Simulation summary

GGA-PBEsol run on LaCuSb (P-6m2, hexagonal) finished: DOS within ~0.2 eV of EF = 0.832 states/eV per atom, ⟨vF⟩ = 2.977 10⁵ m/s, Voigt–Reuss–Hill shear modulus = 52.20 GPa, isotropic Young's modulus in the Voigt–Reuss–Hill (VRH) scheme = 129.2 GPa, orientationally averaged unscreened plasma frequency = 3.257 eV, ħω_p,ab = 3.398 eV